{"formula": "an O vacancy with added 2 F near the interface of Al2O3 on Al0.25Ga0.75N(0001)", "case": "0.8 Å into the amorphous Al2O3 from interface 1, the Ga face, (0001), of Al0.25Ga0.75N against Al2O3", "xc": "r²SCAN", "remark": "one site in one model; a nearby site is lower; a lower state of another sort isn't counted; a lower structure may be missing; not checked against measurements", "binding energy (positive if bound) relative to 2 separate atoms of interstitial F 5.2 Å into the amorphous Al2O3 (Fermi level at the VBM of Al0.25Ga0.75N) [eV]": 1.86, "binding energy (positive if bound) relative to 2 separate atoms of interstitial F 5.2 Å into the amorphous Al2O3 (Fermi level at mid-gap of Al0.25Ga0.75N) [eV]": 1.86}